Task: estimate the r2SCAN molecular dynamics result for the recoil ejection of S from the surface of initially bare Cu(111), then modified (added S: 18.2 per nm²) (kick along the outward normal to the S atom, which has 3 S-Cu bonds to the surface and is outermost, 0.66 nm² cell at 0 K, one trajectory after a recoil of 5.235 eV).
Answer: max. S restoring force 3.45 eV/Å, S height change z − z0 at the peak restoring force 0.70 Å, polar emission angle as the S comes clear of the surface 24 degrees, E∥ of S as it clears the surface 0.03 eV, Ek(slab) when the S gets clear of the surface 0.33 eV and max atomic displacement (slab atoms, at the time of S escape) 0.57 Å